First-principles data

## Mg2LaZn2 (I4/mmm)
r2SCAN meta-GGA results
formation energy: -0.26 eV/atom

## (11-20)-oriented ordered In0.5Ga1.5NAs surface (P3m1), 3.6 Å thick layer
HSE06 hybrid DFT results
calculated VBM–CBM gap: 2.63 eV

## (010)-oriented Y6GeTe3Se2 surface (C2/m), 12.4 Å thick layer
r2SCAN+SOC results
E_vac − E_F: 2.75 eV

## La2Ni3PdAu3 (Cm)
MACE-MPA-0 (machine-learned potential) results
highest Γ-point phonon frequency of the simulation cell: 176.4 cm-1

## Y2In3 (Fdd2), Ga substituting for In (11-fold site), 1 in 18
HSE06 hybrid DFT results
average DOS within approximately ±0.4 eV of the Fermi level: 0.570 states/eV per atom

## Ag2Cu3Al2 (R3m), neutral copper vacancy (next to 3 Al and 9 Cu), relative to the pure elements, supercell of 28 atoms
r2SCAN meta-GGA results
E_f: 1.08 eV

## (110)-oriented Hf3Fe2In surface (P4/mmm), 12.9 Å thick layer
r2SCAN+rVV10 results
average DOS within approximately ±0.2 eV of the Fermi level: 0.685 states/eV per atom

## VSCl (C2/m)
rVV10 results
remark: doubtful: the cells may be in different spin or electronic states, so their differences needn't come from the stated change
calculated VBM–CBM gap: 0.00 eV

## Hf10VSnSb4 (C2), bismuth substitutional on antimony, 1 out of 8
HSE06 hybrid DFT results
substitution energy E_sub: 0.97 eV

## (11-20)-oriented KPbP surface (P6_3mc), 6.2 Å thick layer
r2SCAN meta-GGA results
EA: 3.02 eV

## ordered Mg0.5Cd0.5Pt2Ga (Cmmm)
r2SCAN+rVV10 results
calculated VBM–CBM gap: 0.00 eV

## NbIr (Pmma), (001) surface, 14.5 Å film
r2SCAN meta-GGA results
E_vac − E_F: 4.36 eV

## α-molybdenum diboride (P6/mmm), copper substitutional on molybdenum, with 25% copper
LDA (VWN) results
average DOS within approximately ±0.4 eV of the Fermi level: 0.436 states/eV per atom

## BaCaCdAs2 (Cmc21)
DFT (PBEsol) results
formation energy: -1.00 eV/atom

## CaInVF6 (P312)
HSE06 hybrid DFT results
calculated occupied-unoccupied gap: 3.207 eV
max. atomic spin moment m_s: 1.657 Bohr magnetons

## NiV2Se6 (C2/m), sulfur substitutional on selenium (site 2 of 3), 1 out of 18
r2SCAN+D3(BJ) results
average DOS within approximately ±0.4 eV of the Fermi level: 0.297 states/eV per atom